At the RPBE//r²SCAN+rVV10 level, Ru(0001) slab, initially bare, with S surface coverage of 15.9 atoms per square nanometre (0.76 nm² surface cell) (remark: a rebuilt layer, which a real surface needn't reach; r2SCAN+rVV10 missed its lab check on level shifts) shows an electronic work function of 4.83 eV and a work function change relative to the unmodified surface of 0.03 eV.
According to r²SCAN+rVV10, Cu(110) slab, initially bare, with O surface coverage of 11.2 atoms per square nanometre (0.72 nm² surface cell) (remark: a rebuilt layer, which a real surface needn't reach; r2SCAN+rVV10's magnetism here may be an artefact; this method missed its lab check on level shifts) has an electronic work function of 4.78 eV and a work function change relative to the unmodified surface of 0.24 eV.
According to rev-vdW-DF2, an adlayer of (CH3)3CN on W(110) (1.14 nm² cell) has a φ (coverage 0.9 nm⁻²) of 4.43 eV, a Bader net charge per adsorbed species (mean) at 0.9/nm² of -0.96 e, a φ (coverage 1.8 nm⁻²) of 4.05 eV, a Bader net charge per adsorbed species (mean) at 1.8/nm² of -0.98 e, a φ (coverage 2.6 nm⁻²) of 3.75 eV and a Bader net charge per adsorbed species (mean) at 2.6/nm² of -0.99 e.
According to rev-vdW-DF2, a C6H5C2H5 adlayer on Mo(321) (1.11 nm² cell, PhEt: ethylbenzene) has a φ (coverage 3.6 nm⁻²) of 3.20 eV and a Bader net charge per adsorbed species (mean) at 3.6/nm² of -1.08 e.
At the rev-vdW-DF2 level, C2H4(ads) on Ir(111) (surface cell area 1.03 nm²) shows a φ (coverage 6.8 nm⁻²) of 4.49 eV and a Bader net charge per adsorbed species (mean) at 6.8/nm² of -0.20 e.
At the rev-vdW-DF2 level, an adlayer of chd on Al-terminated RuAl(100) (1.07 nm² cell, chd: 1,3-cyclohexadiene) (remark: at best metastable in rev-vdW-DF2; a forced packing, past saturation) shows a φ (coverage 4.7 nm⁻²) of 4.55 eV and a Bader net charge per adsorbed species (mean) at 4.7/nm² of -1.48 e.
According to rev-vdW-DF2, the CH3O adlayer on the Si/Ti-terminated C54-TiSi2(131) surface (a < b < c) (surface cell area 1.11 nm²) (remark: at best metastable in rev-vdW-DF2) has a φ (coverage 11.8 nm⁻²) of 2.77 eV and a Bader net charge per adsorbed species (mean) at 11.8/nm² of -0.76 e.
According to r2SCAN, an unsupported nanowire of diameter 0.96 nm with its axis along [110], made of Rh (space group Fm-3m, cubic) (14 atoms in one repeat length) (remark: this method missed its lab check on elements' work functions; magnetic here, unlike the bulk, perhaps spuriously) has an electron work function of 4.74 eV.
At the rev-vdW-DF2 level, OH(ads) on NiSi(111), mixed Ni–Si termination (surface cell area 1.16 nm²) shows a φ (coverage 0.9 nm⁻²) of 4.82 eV, a Bader net charge per adsorbed species (mean) at 0.9/nm² of -0.81 e, a φ (coverage 3.5 nm⁻²) of 4.62 eV, a Bader net charge per adsorbed species (mean) at 3.5/nm² of -0.81 e, a φ (coverage 5.2 nm⁻²) of 4.61 eV and a Bader net charge per adsorbed species (mean) at 5.2/nm² of -0.81 e.